Compound	Space group	System	Theory	Result
Cd3Pb3S4Se2	Cm, No. 8	neutral V_Pb center (site 1 of 3), calculated in a cell of 36 atoms	HSE	theoretical largest eigenvalue gap in the neighborhood of the Fermi level 1.473 eV; theoretical highest occupied to lowest unoccupied eigenvalue gap 0.058 eV
Sn3AlLa4	Pmm2, No. 25	Cd_Al center, 1-in-4 replacement	rMS-RPBEl	density of states N(E) averaged over approximately EF ± 0.4 eV 0.855 states/eV per atom
Al5Ga2Ag	C2/m, No. 12	neutral Ag_Al center (site 4 of 4), calculated in a cell of 32 atoms	MS0	density of states N(E) averaged over approximately EF ± 0.4 eV 0.349 states/eV per atom
Ca2Pd3Zn	R-3m	neutral Zn vacancy, 24-atom cell	LAK	density of states N(E) averaged over approximately EF ± 0.4 eV 0.348 states/eV per atom
MnLaSi	P4/nmm, No. 129	neutral V_La center, 24-atom host supercell, chemical potentials taken from the elemental phases	MACE-MPA-0 (machine-learned potential)	E_f 2.4 eV
AlCuSe2(101) surface	P4_2/m, No. 84	12.5 Å thick film	LDA	electron affinity 3.7 eV
D03 GaFe3	-	Si_Fe center (next to 8 Fe), doped with 4.17% silicon	GGA-PBEsol	density of states N(E) averaged over approximately EF ± 0.4 eV 1.030 states/eV per atom; spin polarisation in the vicinity of the Fermi level -24.23 %; total magnetic moment per cell 42.02 Bohr magnetons; max. atomic spin moment ms 2.468 Bohr magnetons
Sr3RuFe2O9	P-3m1	Co substituting for Fe, 1 in 6	r2SCAN+rVV10	density of states N(E) averaged over approximately EF ± 0.4 eV 0.166 states/eV per atom; spin polarisation in the vicinity of the Fermi level 8.43 %; total magnetic moment per cell 30.97 Bohr magnetons; max. atomic spin moment ms 3.548 Bohr magnetons
PdAsS	P2_13, No. 198	-	r2SCAN+SOC	density of states N(E) averaged over approximately EF ± 0.4 eV 0.428 states/eV per atom
La2FeCoO6	R-3	-	AM05	magnetization M 0.5 μB per atom
PbSnRh6	Cmmm, No. 65	-	r²SCAN	volume per atom 15 A^3/atom
Ag2Ba2SeTeF2	P4mm, No. 99	neutral H_i center, calculated in a cell of 32 atoms	AM05	total magnetic moment per cell 1 Bohr magnetons; max. atomic spin moment ms 0.278 Bohr magnetons